First-principles data

crystal	system	functional	²⁷Al quadrupolar coupling constant [MHz]	asymmetry parameter η	spin density integrated over the atom's Voronoi cell [electrons]	atomic s spin population ρ_s (PAW sphere) [electrons]	p-orbital spin population in the atom's PAW sphere [electrons]	d-projected spin magnetization within the atom's PAW sphere [electrons]
sapphire (aluminium oxide)	Si–vacancy complex (Si_{Al}–V_{Al}), charge -1, spin 1/2, about C1 symmetry, nucleus: Al with 6 O at 1.84 to 1.99 Å, 1.99 Å from the atom with the most spin	HSE06	4.70	0.56	-0.006	-0.001	-0.003	-0.002